Simulation summary

amorphous Al2O3 with 7.2 OH/nm², reaction Mo(CO)6 → Mo(CO)5* + CO at a full inhibitor layer of hexafluoroacetylacetone (enol) (bound by Hhfac + OH* → C5HO2F6* + H2O; 2.7 per nm²), 1.11 nm² supercell, gas pressure 10 Pa; transition-state theory on rev-vdW-DF2//r2SCAN+rVV10 (remark: not checked against measurements; from a constrained structure, not a true saddle; one patch of a glass that a learned potential made; the slab has a lower form; with estimated vibrations); base-10 logarithm of the unimolecular rate constant from the adsorbed state in s⁻¹ at 250 °C -57.0
amorphous Ta2O5 with 4.7 OH/nm², reaction MoCl5 → MoCl4* + Cl* at a full inhibitor layer of acetic acid (bound by AcOH + OH* → C2H3O2* + H2O; 3.9 per nm²), less one molecule per cell,, 1.27 nm² supercell, gas pressure 10 Pa; transition-state theory on HSE06-D3(BJ)//r2SCAN+rVV10 (remark: not checked against measurements; one patch of a glass that a learned potential made; the slab has a lower form; with estimated vibrations); base-10 logarithm of the unimolecular rate constant from the adsorbed state in s⁻¹ at 400 °C 6.3
clean (110) surface of tungsten, reaction Ru(tmm)(CO)3 → Ru(tmm)(CO)3* (between the inhibitors; Ru(tmm)(CO)3 = tricarbonyl(trimethylenemethane)ruthenium) at a full inhibitor layer of ethanol (bound by EtOH → C2H5O* + ½ H2; 6.7 per nm²), less one molecule per cell,, 1.48 nm² supercell, gas pressure 10 Pa; transition-state theory on rev-vdW-DF2//r2SCAN+rVV10 (remark: not checked against measurements; a structure isn't fully relaxed; from a constrained structure, not a true saddle; the inhibitors move aside, over an unknown barrier; the reference layer relaxed to a lower form; the top may be a constrained point on the way into the layer; with estimated vibrations); base-10 logarithm of the unimolecular rate constant from the adsorbed state in s⁻¹ at 250 °C -2.1
amorphous TiO2 with 4.1 OH/nm², reaction MoF6 → MoF5* + F*, 1.46 nm² supercell, gas pressure 10 Pa; transition-state theory on rev-vdW-DF2//r2SCAN+rVV10 (remark: this method missed its lab check on sticking probabilities; a lower path may exist; one patch of a glass that a learned potential made); base-10 logarithm of the unimolecular rate constant from the adsorbed state in s⁻¹ at 250 °C 10.0
amorphous SiO2 with 4.1 OH/nm², reaction O-H* + Hf(MeCp)2Me(OMe) → O-Hf(MeCp)2(OMe)* + CH4 (Hf(MeCp)2Me(OMe) = methoxo(methyl)bis(methylcyclopentadienyl)hafnium) at a full inhibitor layer of (dimethylamino)trimethylsilane (bound by SiMe3(NMe2) + H* → SiC3H9* + C2H7N; 2.8 per nm²), less one molecule per cell,, 1.45 nm² supercell, gas pressure 10 Pa; transition-state theory on rev-vdW-DF2//r2SCAN+rVV10 (remark: not checked against measurements; one patch of a glass that a learned potential made; the slab has a lower form; with estimated vibrations); base-10 logarithm of the unimolecular rate constant from the adsorbed state in s⁻¹ at 250 °C -1.7
clean (0001) surface of ruthenium, reaction HfI4 → HfI3* + I* at a full inhibitor layer of 3-hexyne (bound by hexyne → C6H9* + ½ H2; 3.2 per nm²), less one molecule per cell,, 1.57 nm² supercell, gas pressure 10 Pa; transition-state theory on rev-vdW-DF2//r2SCAN+rVV10 (remark: not checked against measurements; from a constrained structure, not a true saddle; the inhibitors move aside, over an unknown barrier; the rate leaves out the wait in a deeper state, so may be far too fast; the top may be a constrained point on the way into the layer; with estimated vibrations); base-10 logarithm of the unimolecular rate constant from the adsorbed state in s⁻¹ at 250 °C 8.5
(0001) surface of β-Si3N4 with 6.0 OH and 6.0 NH groups per square nanometre, reaction O-H* + Ru(cymene)(chd) → O-Ru(chd)(cymene·H)* (Ru(cymene)(chd) = (1,3-cyclohexadiene)(p-cymene)ruthenium), 1.50 nm² supercell, gas pressure 10 Pa; transition-state theory on rev-vdW-DF2//r2SCAN+rVV10 (remark: this method missed its lab check on sticking probabilities; a lower path may exist; the saddle may be that of another motion; the slab has a lower form; with estimated vibrations); base-10 logarithm of the unimolecular rate constant from the adsorbed state in s⁻¹ at 250 °C -1.5
2×1-reconstructed Si(100) with both atoms of each dimer terminated by one H apiece, reaction Si-H* + Ru(tmm)(CO)3 → Si-Ru(CO)3(tmm·H)* (Ru(tmm)(CO)3 = tricarbonyl(trimethylenemethane)ruthenium) at a full inhibitor layer of butylphosphonic acid (bound by BuPO3H2 + H* → PC4H10O3* + H2; 5.1 per nm²), less one molecule per cell,, 1.18 nm² supercell, gas pressure 10 Pa; transition-state theory on HSE06-D3(BJ)//r2SCAN+rVV10 (remark: not checked against measurements; a surface atom is drawn up, over an unknown barrier; from a constrained structure, not a true saddle; other bonds change too; with estimated vibrations); base-10 logarithm of the unimolecular rate constant from the adsorbed state in s⁻¹ at 250 °C -45.8
Cu2O(100) with 5.6 bridging OH/nm² (model of native copper oxide), reaction O-H* + MoOF4 → O-MoF4(OH)*, 1.43 nm² supercell, gas pressure 10 Pa; transition-state theory on optB88-vdW//r2SCAN+rVV10 (remark: r2SCAN+rVV10 missed its lab check on sticking probabilities; an electron probably moves on adsorption; with estimated vibrations); base-10 logarithm of the unimolecular rate constant from the adsorbed state in s⁻¹ at 250 °C 2.0
bare TiN(100), reaction MoO2Cl2 → MoO2Cl* + Cl* at a full inhibitor layer of 1,2,4-triazole (bound by triazole → C2H2N3* + ½ H2; 5.6 per nm²), less one molecule per cell,, 1.78 nm² cell, gas at 10 Pa; transition-state theory on rev-vdW-DF2//r2SCAN+rVV10 (remark: not checked against measurements; its electronic state is in doubt; with estimated vibrations); base-10 logarithm of the unimolecular rate constant from the adsorbed state in s⁻¹ at 400 °C 10.0
a-MoO3 with 4.1 OH/nm² (Mo native oxide model), reaction O-H* + MoOCl4 → O-MoCl4(OH)*, 1.46 nm² supercell, gas pressure 10 Pa; transition-state theory on optB88-vdW//r2SCAN+rVV10 (remark: r2SCAN+rVV10 missed its lab check on sticking probabilities; an upper limit; from a constrained structure, not a true saddle; one patch of a glass that a learned potential made; with estimated vibrations); base-10 logarithm of the unimolecular rate constant from the adsorbed state in s⁻¹ at 250 °C 1.2
monoclinic ZrO2(-111), hydroxylated (4.5 bridging OH per nm²), reaction Mo(MeCp)(CO)2(NO) → Mo(MeCp)(CO)(NO)* + CO (Mo(MeCp)(CO)2(NO) = dicarbonyl(methylcyclopentadienyl)(nitrosyl)molybdenum), 1.33 nm² supercell, gas pressure 10 Pa; transition-state theory on rev-vdW-DF2//r2SCAN+rVV10 (remark: this method missed its lab check on sticking probabilities; a lower path may exist); base-10 logarithm of the unimolecular rate constant from the adsorbed state in s⁻¹ at 250 °C 3.3
bare Mo(110), reaction Mo(NMe2)4 → Mo(NMe2)3* + NMe2* (Mo(NMe2)4 = tetrakis(dimethylamido)molybdenum) at a full inhibitor layer of butanethiol (bound by BuSH → C4H9S* + ½ H2; 5.9 per nm²), 1.54 nm² cell, gas at 10 Pa; transition-state theory on optB88-vdW//r2SCAN+rVV10 (remark: not checked against measurements; a surface atom is drawn up, over an unknown barrier; from a constrained structure, not a true saddle; with estimated vibrations); base-10 logarithm of the unimolecular rate constant from the adsorbed state in s⁻¹ at 250 °C -61.5
amorphous HfO2 with 6.7 OH/nm², reaction [C4H10N]* + Hf(NMe2)4 → NMe2* + [C4H10N]Hf(NMe2)3 (Hf(NMe2)4 = tetrakis(dimethylamido)hafnium) at a full inhibitor layer of butylamine (bound by BuNH2 + OH* → C4H10N* + H2O; 4.2 per nm²), less one molecule per cell,, 1.19 nm² supercell, gas pressure 10 Pa; transition-state theory on ωB97M-V//r2SCAN+rVV10 (remark: not checked against measurements; from a constrained structure, not a true saddle; one patch of a glass that a learned potential made; the constraint may raise the top; the products lie above the transition state; with estimated vibrations); base-10 logarithm of the unimolecular rate constant from the adsorbed state in s⁻¹ at 250 °C 1.0
Si0.5Ge0.5(100)-(2×1) with the dangling bond of each dimer atom saturated by one Cl, reaction Si2H6 → SiH2(SiH3)* + H* (opening one of the surface's Si-Ge bonds), 1.22 nm² supercell, gas pressure 10 Pa; transition-state theory on rev-vdW-DF2//r2SCAN+rVV10 (remark: this method missed its lab check on sticking probabilities; a lower path may exist; a lower, reacted state exists; one random arrangement of the alloy; with estimated vibrations); base-10 logarithm of the unimolecular rate constant from the adsorbed state in s⁻¹ at 250 °C -5.6
clean (111) surface of copper, reaction CF3C2H4SH → C3H4F3S* + H* (by C-H scission), 0.88 nm² supercell, gas pressure 10 Pa; transition-state theory on optB88-vdW//r2SCAN+rVV10 (remark: r2SCAN+rVV10 missed its lab check on sticking probabilities; with estimated vibrations); base-10 logarithm of the unimolecular rate constant from the adsorbed state in s⁻¹ at 250 °C -1.2